First-principles data

| Formula | Space group | Method | ω_p [eV] | rms band velocity at the Fermi level [×10⁵ m/s] | Electrical resistivity times electron MFP [×10⁻¹⁶ Ω m²] | Smallest intraband plasma frequency [eV] | Drude plasma energy (maximum over directions) [eV] | Product of resistivity and electron mean free path along the most favourable axis [×10⁻¹⁶ Ω m²] |
|---|---|---|---|---|---|---|---|---|
| orthorhombic BaPtBi₃ | Pmn2₁ | r2SCAN+rVV10 | 3.45 | 5.47 | 25.2 | 3.20 | 3.85 | 22.7 |
| Sc3In | Pmmn | r²SCAN | 2.12 | 2.50 | 29.6 | 1.87 | 2.43 | 22.7 |
| Zn4Al3 | P-1 | r²SCAN | 11.07 | 15.8 | 6.56 | 10.36 | 11.50 | 6.12 |
| orthorhombic ZrGaAl₆ | Cmmm | r²SCAN | 5.45 | 7.51 | 13.8 | 4.76 | 6.12 | 11.2 |
| BaGaAsF | P4/nmm | r²SCAN | 4.48 | 10.3 | 28.3 | 0.36 | 5.49 | 19.1 |
| monoclinic BiIn₂SnSe₄ | P2/m | r2SCAN+rVV10 | 3.71 | 6.45 | 23.9 | 3.44 | 3.85 | 22.3 |
| monoclinic La₃Au₄Ge₄ | C2/m | r²SCAN | 2.88 | 4.59 | 29.4 | 2.02 | 3.25 | 22.6 |
| hexagonal LaCuSi | P6₃/mmc | r²SCAN | 2.35 | 4.01 | 39.8 | 1.28 | 2.74 | 31.3 |